DFT results

Within r2SCAN+rVV10, trigonal MnN$_2$Se$_2$ (P-3m1) (+3% (0001) biaxial strain) is found to have a mean atomic volume of 22.3 A^3/atom.
Within r2SCAN meta-GGA, monoclinic AgGaSe$_2$O$_8$ (C2/m) is found to have a m$_e$* of 0.42 m0.
orthorhombic MgCo$_2$AsP (Fmm2) (Fmm2 ordered phase) was studied in r2SCAN meta-GGA, where its net magnetization equals 0.24 μ_B/atom.
orthorhombic Zr$_6$FeZn$_5$ (Immm) was studied in GAM, where its net magnetization equals 0.05 μ_B/atom.
hexagonal LiCuSe (P6$_3$/mmc) was studied in GGA-PBEsol, where its m$_e$* equals 0.08 m0.
Within GGA-PBEsol, orthorhombic In$_3$GaAl$_2$Sb$_6$ (Pmm2) is found to have a formation energy per atom of -0.08 eV/atom.
Within GGA-PBEsol, CaWO3 (Imma) is found to have a formation energy per atom of -2.42 eV/atom.
orthorhombic TiTa$_2$NiSi$_4$ (Pmm2) was studied in HSE06 hybrid DFT, where its calculated bandgap energy equals 0.00 eV.
orthorhombic SrCaCuP$_2$ (Cmc2$_1$) was studied in PET-MAD-S 1.6 (machine-learned potential), where its lowest ω$_{opt}$(Γ) (< 0 if imaginary) equals 71.10 1/cm.
monoclinic Sr$_2$CaGa$_2$As$_4$ (C2/m) was studied in vdW-DF, where its density of states within about 0.2 eV of the Fermi energy equals 0.063 states/eV per atom.
Within r2SCAN+D3(BJ), triclinic C$_{14}$H$_{14}$B$_2$N$_2$O$_{12}$Pt (P-1) is found to have a lowest ω$_{opt}$(Γ) (< 0 if imaginary) of 37.38 1/cm.
orthorhombic Rb$_2$SiSb$_2$ (Ibam) (+1% (010) biaxial strain) was studied in r2SCAN+D3(BJ)-ATM, where its mean atomic volume equals 39.2 A^3/atom.
rhombohedral ordered In$_{0.5}$Ga$_{0.5}$N (R-3m) was studied in GGA-PBEsol, where its mean atomic volume equals 11.0 A^3/atom.
Within SevenNet-0 (machine-learned potential), tetragonal K$_2$VFCl$_4$ (P4/mmm) is found to have a C$_{44}$ of 7.43 GPa, a Poisson's ratio ν$_H$ in the Hill approximation of 0.293, a polycrystalline P-wave velocity of 3.571 km/s, a transverse sound velocity v$_t$ of the polycrystalline aggregate of 1.931 km/s and a Debye temperature Θ$_D$ from the average sound velocity of 212.2 K.
Within HSE06 hybrid DFT, trigonal TiSnPtS$_6$ (P3m1) (constrained to the ZrSnPtS$_6$ lattice) is found to have a calculated E$_g$^dir of 1.169 eV.
Within PET-OMat-S (machine-learned potential), Ag2GeSiTe4 (Fmm2) (+1% uniaxial strain along [001]) is found to have a mean atomic volume of 32.0 A^3/atom.